Computed values

formula; space group; case; theory; result
AgCuGeHgSe4; Ama2; -; GGA-PBEsol; "density of states within about 0.4 eV of the Fermi level 0.394 states/eV per atom; energy relative to the I-4 order 67.43 meV/atom"
U4B3C5; Pmm2; +3.6% uniaxial strain along [100]; r²SCAN+SOC; density of states within about 0.4 eV of the Fermi level 1.369 states/eV per atom